First-principles data

Task: estimate the MACE-MPA-0 (machine-learned potential) result for SrPbZr2O6 in Pmm2, No. 25 (-1.6% equibiaxial strain in (010)).
Answer: atomic volume 14.8 Å^3/atom